With DD-r2SCAN, we obtain for osmium incorporated on the gallium sublattice (Os_Ga) in β-Ga2O3 (#12) (gallium site having 6 oxygen neighbours, mean distance 2.00 Å, excess of spin-up over spin-down worth 3 μB at charge +2 and 2 μB at charge +1) (remark: the host also self-traps holes; such barriers missed their lab check, and real ones can be far lower) a classical capture barrier from the configuration-coordinate curves (hole capture at charge +1) of 0.77 eV and a Marcus capture barrier (hole capture at charge +1) of 0.68 eV. Calculations on an oxygen divacancy (V_O–V_O) in monoclinic HfO2 (O sites with 4 Hf ligands, mean bond length 2.20 Å, and 3 Hf ligands, mean bond length 2.08 Å, net spin moment 1 μB when the charge is +1 and 0 μB when it is 0) with HSE06 (remark: such barriers missed their lab check, and real ones can be far lower) yield a classical capture barrier from the configuration-coordinate curves (electron capture at charge +1) of 0.25 eV and a Marcus capture barrier (electron capture at charge +1) of 0.20 eV. Calculations on a hydrogen–aluminum defect pair (H_i–Al_Si) in 4H-CSi (at the k site of Si, total magnetic moment 1 μ_B for q = -1 and 0 μ_B for q = -2) with HSE06 (remark: one charge is never the lowest (negative U); the pair isn't bound at some charges; such barriers missed their lab check, and real ones can be far lower) yield a classical capture barrier from the configuration-coordinate curves (electron capture at charge -1) of 0.15 eV, a Marcus capture barrier (electron capture at charge -1) of 0.19 eV and a Marcus capture barrier (hole capture at charge -2) of 0.27 eV. Calculations on an oxygen–nitrogen defect pair (O_i–N_i) in diamond cubic Si (#227) (total magnetic moment 1 μB for q = 0 and 0 μB for q = -1) with HISS (remark: one charge is never the lowest (negative U); such barriers missed their lab check, and real ones can be far lower) yield a classical capture barrier from the configuration-coordinate curves (electron capture at charge 0) of 0.03 eV, a Marcus capture barrier (electron capture at charge 0) of 0.03 eV and a Marcus capture barrier (hole capture at charge -1) of 1.25 eV.